Computed values

Task: estimate the PET-OMAD-S (machine-learned potential) result for TlO4Cl in F-43m (+3% equibiaxial strain in (001)).
Answer: strain energy Es 1.764 meV atom⁻¹ and mean in-plane normal stress in the tension-positive convention 0.458 GPa

Task: estimate the GFN1-xTB (tight binding) result for ZnCdPb6Se8 in P2/m (-1.5% equibiaxial strain in (001)).
Answer: strain energy Es 2.629 meV atom⁻¹ and mean in-plane normal stress in the tension-positive convention -1.144 GPa

Q: What does PBE+D3 give for zinc-blende GaSb in F-43m (-1.6% uniaxial strain along [001])?
A: The strain energy Es is 1.184 meV atom⁻¹ and the axial stress under uniaxial loading (tensile positive) is -0.821 GPa.

Q: What does SevenNet-l3i5 (machine-learned potential) give for CeAu4Si2 in Cmmm (-1.5% biaxial strain in the (100) plane)?
A: The strain energy Es is 2.936 meV atom⁻¹ and the mean in-plane normal stress in the tension-positive convention is -1.704 GPa.

Task: estimate the MACE-MPA-0+D3(BJ) (machine-learned potential) result for ZrS3 in P21/m (-2% biaxial strain in the (001) plane).
Answer: strain energy Es 7.114 meV atom⁻¹ and mean in-plane normal stress in the tension-positive convention -2.799 GPa

Q: What does PET-MAD-S 1.6+D3(BJ) (machine-learned potential) give for a 2D sheet of SnTiTeSSe2 (under an in-plane biaxial strain of +0.5%)?
A: The strain energy Es is 0.446 meV atom⁻¹ and the average in-plane stress (tensile positive) is 0.353 N/m.

Task: estimate the GFN1-xTB (tight binding) result for SiGe in P63/mmc (+2.4% strain along [11-20], no Poisson relaxation).
Answer: strain energy Es 5.230 meV atom⁻¹ and axial stress under uniaxial loading (tensile positive) 2.926 GPa

Q: What does PET-OMat-S (machine-learned potential) give for Ca2Cr2O5 in Pbam (+2% biaxial strain in the (001) plane) (remark: not the ground state)?
A: The strain energy Es is 4.273 meV atom⁻¹ and the mean in-plane normal stress in the tension-positive convention is 2.625 GPa.